Simulation summary

Ga8SbAs7 (space group F-43m), C on Sb's site / HSE / transition level above valence band (0/-1) 0.03 eV / transition level below conduction band (0/-1) 0.89 eV
α-quartz SiO2, Hf–Na complex (Hf(Si)–Na(i)) / HSE (remark: the host may rearrange around Hf_Si–Na_i(-1)) / transition level above valence band (+1/-1) 6.32 eV / transition level below conduction band (+1/-1) 1.46 eV
alpha-Al2O3 (space group R-3c), Hf on Al's site next to N on O's site / PBE0 (remark: Hf_Al–N_O(+4) may not be converged) / transition level above valence band (+4/+2) 0.83 eV
CaGeO3 perovskite (space group Pnma), Ge self-interstitial (Ge(i)) / HSE / transition level above valence band (+4/+2) 2.36 eV / transition level below conduction band (+4/+2) 1.53 eV
wurtzite ZnO (space group P63mc), Mg–N complex (Mg(Zn)–N(O)) / PBE0 / transition level above valence band (0/-1) 1.94 eV
GaInZnO4 (space group R3m), In-site Co (Co(In)) / r2SCAN with HSE06 band edges / transition level above valence band (+1/0) 1.16 eV / transition level below conduction band (+1/0) 1.85 eV / transition level above valence band (0/-1) 2.60 eV / transition level below conduction band (0/-1) 0.41 eV
C28H20Br2HgN8O2 (space group P-1), H vacancy, site 2i at 0.21 0.16 0.21 / r2SCAN+rVV10 with HSE06 band edges / transition level above valence band (+1/0) 1.18 eV / transition level below conduction band (+1/0) 1.32 eV / transition level above valence band (0/-1) 2.12 eV / transition level below conduction band (0/-1) 0.38 eV
NbCsB2O6 (space group Pmn21), H at an interstitial site (H(i)) / r2SCAN with HSE06 band edges / transition level above valence band (+1/0) 3.66 eV / transition level below conduction band (+1/0) 1.16 eV